First-principles data

| crystal | symmetry | case | functional | remark | result |
|---|---|---|---|---|---|
| cobaltous sulfide (CoS) | P6$_3$/mmc | at the lattice parameters of TaS | PBEsol+DMFT | - | calculated E$_g$ 0.00 eV |
| cesium gallium sulfide CsGaS$_2$ | I4/mcm | - | r2SCAN | - | calculated E$_g$ 3.12 eV |
| HfSnO4 | C2/c | - | PBEsol | - | volume per atom 11.3 Å3/atom |
| W-Mo-Rh-Ru compound WMoRhRu | Pmmm | - | WC | - | calculated E$_g$ 0.00 eV |
| indium lead oxide InPbO$_3$ | P-31m | - | PBE0-1/3+SOC | - | volume per atom 17.8 Å3/atom |
| Mg5PdIn | P4/mmm | - | r2SCAN-L | - | formation energy -0.27 eV per atom |
| Nb-Mo-Pt-Al compound NbMo$_4$Pt$_2$Al | P-4m2 | - | HISS | - | calculated E$_g$ 0.00 eV |
| InGaNAs | R3m | -2% isotropic strain within the (0001) plane | PBEsol | doubtful | E$_{strain}$ 7.150 meV/atom |